formula & symmetry & case & functional & remark & result & experiment \\
\hline
orthorhombic Al$_4$PAs$_3$ & Pmm2, orthorhombic & - & PBE & - & bulk modulus 71 GPa & - \\
Pb2SeTe & P4/mmm & at 1.5 GPa & SevenNet-l3i5 (machine-learned potential) & - & volume 31.8 Å³/atom & - \\
hexagonal GaInSeTe & P$\bar{6}$m2, hexagonal & - & LDA & doubtful: the gap is so narrow that the bands may be inverted & hole mass (harmonic mean over directions) 0.078 m_e & - \\
hexagonal Ni$_6$ZrHf & P$\bar{6}$m2, hexagonal & biaxial ε$_∥$ = -0.5%, (10$\bar{1}$0) plane & PBEsol & - & theoretical band gap 0.00 eV & - \\
LaYSc2O6 & P-3m1 & - & PBEsol & - & volume 14.0 Å³/atom & - \\
monoclinic PtTaSe$_4$ & P2/m, monoclinic & - & PBE+D3(BJ) & - & lattice constant a 5.743 Å; lattice constant b 3.627 Å; lattice constant c 6.260 Å; density 8.812 g/cm³; mean distance to the nearest neighbour 2.556 Å; β of the conventional cell 90.44 ° & - \\
trigonal Ga$_2$BP$_3$ & P3m1, trigonal & - & r2SCAN & - & theoretical band gap 1.14 eV & - \\
alpha-Ti & - & biaxial ε$_∥$ = +2.4%, (0001) plane & LDA & without LO-TO splitting & highest zone-center phonon frequency 232 cm-1 & - \\
tetragonal LiNaO & I4/mmm, tetragonal & - & PBE0@PBE & - & theoretical smallest direct gap 4.034 eV & - \\
cubic perovskite HgCsCl$_3$ & - & under uniaxial strain of -0.75% in the [110] direction & MACE-MPA-0 (machine-learned potential) & - & energy relative to the unstrained cell 0.165 meV/atom; uniaxial stress, positive in tension -0.224 GPa & - \\
B1 BaS & - & - & GW (G0W0 from LDA) & - & theoretical band gap 3.63 eV & band gap 4.0 eV \\
trigonal ZnMgSe$_2$ & P3m1, trigonal & - & MACE-MPA-0+D3(BJ) (machine-learned potential) & - & volume 24.5 Å³/atom & - \\